Density: theory against experiment

tetragonal TlSe. Calculations give 7.95 g/cm³ with HSE, 8.32 g/cm³ with r²SCAN+rVV10, 8.5 g/cm³ with HSEsol, 8.007 g/cm³ with r²SCAN and 7.726 g/cm³ with GGA-PBE. In the lab it is 8.2 g/cm³ (tetragonal).

ErS (Fm-3m). Calculations give 8.22 g/cm³ with r²SCAN and 8.48 g/cm³ with GGA-PBEsol. In the lab it is 8.38 g/cm³.

MnTi4(PO4)6 (R-3). Calculations give 3.04 g/cm³ with r²SCAN+U and 3.05 g/cm³ with r²SCAN. Experiment gives 3.083 g/cm³ (single crystal, calculated from X-ray cell, X-ray diffraction).

CsGe (P-43n). Calculations give 4.19 g/cm³ with r²SCAN. Measurements give 4.28 g/cm³ (cubic).